Calculations on the band of the Si-O stretch of OH bonded to Hf and Si (one mode per cell) at the reacting site before the step O-HfCl3* + H2O → O-HfCl2(OH)* + HCl (earlier: HfCl4 binds at O-H and loses Cl as HCl) on low-cristobalite SiO₂(101) (single-silanol coverage: 4.9 nm⁻²) (simulation cell of 1.6 nm²) with PBEsol yield an average length of the bonds undergoing the stretching vibration of 1.685 Å.